non-crystalline In–Ga–Zn oxide with [In]:[Ga]:[Zn] = 4:2:3, In atom (bonded to 5 O; 3.79 Å from the defect) at an O vacancy (charge 0; the missing O was bonded to 4 In; nearest metals In at 2.2 Å, In at 2.2 Å, In at 2.4 Å, In at 2.4 Å and In at 3.1 Å)
functional: r2SCAN
remark: such values missed their lab check, which had only other elements; a learned potential made the glass
¹¹⁵In nuclear quadrupole coupling constant (C_Q): -192 MHz
electric field gradient asymmetry parameter: 0.80

amorphous In-Ga-Zn oxide (In:Ga:Zn = 10:1:1), In atom (bonded to 4 O; to 5 O without the defect; 2.33 Å from the defect) at an O vacancy holding two H (charge +2; as one H on metal and a hydroxyl; the missing O was bonded to 3 In; nearest metals In at 1.8 Å, In at 2.3 Å, In at 2.3 Å, In at 3.2 Å and In at 3.6 Å)
functional: r2SCAN
remark: such values missed their lab check, which had only other elements; a learned potential made the glass
¹¹⁵In nuclear quadrupole coupling constant (C_Q): -283 MHz
electric field gradient asymmetry parameter: 0.34

reduced-density amorphous InGaZnO<sub>4</sub> (ρ = 4.75 g cm⁻³), In atom (bonded to 5 O at 2.08 to 2.26 Å), non-defective cell, melt-quench realization 7
functional: r2SCAN with semicore states
remark: such values missed their lab check, which had only other elements; a learned potential made the glass
¹¹⁵In nuclear quadrupole coupling constant (C_Q): 244 MHz

non-crystalline In–Ga–Zn oxide with [In]:[Ga]:[Zn] = 2:1:1, In atom (neighbours O at 2.14, 2.17, 2.22, 2.26 and 2.31 Å; H at 1.97 Å; nearest metal Zn at 3.02 Å; 1.97 Å from the defect) at an O vacancy holding one H (charge +1; as H on metal; the missing O was bonded to 2 In, 1 Ga and 1 Zn; nearest metals In at 2.1 Å, Zn at 2.2 Å, In at 2.2 Å, Ga at 2.5 Å and Zn at 3.0 Å)
functional: HSE06 on r2SCAN geometries
remark: such values missed their lab check, which had only other elements; a learned potential made the glass
¹¹⁵In nuclear quadrupole coupling constant (C_Q): 155 MHz
electric field gradient asymmetry parameter: 0.87